First-principles data

We ran LDA on Li2CdSiSe4 (Pmn21, orthorhombic) (remark: doubtful: it includes the strain energy of another functional's geometry) and found that its heat of formation is -0.80 eV/atom.